DFT results

TaNb2N3 (P21/m, monoclinic), substitutional C impurity at the N site (CN) (next to 2 Nb and 4 Ta), substitution level 1/12
functional: DFT (r2SCAN)
electronic density of states near the Fermi level (within about 0.4 eV): 0.242 states/eV per atom

Mg3Hf3Zr (P63/m), (0001) surface, 7.4 Å film
functional: DFT-PBEsol
surface energy: 1.38 J/m2

(010) ScTi2N3 surface (Immm, orthorhombic), d_slab = 6.4 Å
functional: DFT (r2SCAN)
WF: 2.54 eV

(11-20) Sc4Pt3Ga surface (R-3m, rhombohedral), d_slab = 6.9 Å
functional: DFT-PBEsol
computed VBM–CBM gap: 0.00 eV

Pd6CuBi (P4/mmm, tetragonal), neutral Pd on the Bi site (PdBi), 32-atom simulation cell
functional: DFT (LDA)
electronic density of states near the Fermi level (within about 0.4 eV): 1.003 states/eV per atom

TeAsI (P21/m, monoclinic), neutral As on the I site (AsI), 24-atom cell, chemical potentials of the pure elements
functional: r2SCAN+D3(BJ)
formation enthalpy: 2.17 eV

ordered Si0.5Ge0.5 (Cm, monoclinic)
functional: DFT (LDA)
computed VBM–CBM gap: 0.40 eV
experimental value: Si0.5Ge0.5 (alloy, amorphous): optical gap 1.45 eV (film, hydrogenated a-Si,Ge:H, about 50 at.% Ge, glow discharge, Tauc plot)

Np2SO (P4/mmm, tetragonal)
functional: hybrid DFT (HSE06)
electronic density of states near the Fermi level (within about 0.4 eV): 0.386 states/eV per atom
spin polarization around the Fermi energy: 12.12 %
largest atomic spin magnetic moment: 3.537 Bohr magnetons

Pb7S2Se2Te3 (P-1)
functional: DFT-PBEsol
remark: doubtful: it relaxed to a cell whose proportions differ from the given one's by over 8%; without LO-TO splitting
maximum zone-center phonon frequency (no LO-TO splitting): 182 cm-1

PtZn8 (I4/mmm, tetragonal)
functional: DFT-PBEsol
V/N: 13.8 Å3/atom

NbW3S3Se5 (Pm, monoclinic), substitutional P impurity at the S site (PS) (site 2 of 3), substitution level 1/6
functional: r2SCAN+rVV10
a-axis length: 5.719 Å
b-axis lattice constant: 3.306 Å
c lattice constant: 12.70 Å
average of the 3 shortest interatomic distances from the doping site: 2.421 Å
relative change in mean atomic volume: -0.317 %

ordered Cs0.5Rb0.5BiS2 (C2, monoclinic)
functional: DFT (LDA)
electron effective mass m*: 0.71 m_0

(0001) Cu3Ge surface (P63/mmc, hexagonal), d_slab = 12.5 Å
functional: vdW-DF2
remark: doubtful: it includes the strain energy of another functional's geometry
surface energy: 0.21 J/m2

(11-20) TiMo3Ga2C2 surface (P3m1, trigonal), d_slab = 7.6 Å
functional: MS1
electronic density of states near the Fermi level (within about 0.2 eV): 0.602 states/eV per atom

(010) NaHClBr surface (Cm, monoclinic), d_slab = 6.6 Å
functional: hybrid DFT (HSE06)
electron affinity χ: 1.82 eV

beta-GaS (P63/mmc, hexagonal), substitutional Sb impurity at the Ga site (SbGa), substitution level 1/16
functional: DFT (LDA)
remark: doubtful: it includes the strain energy of another functional's geometry
ΔE_sub: 2.45 eV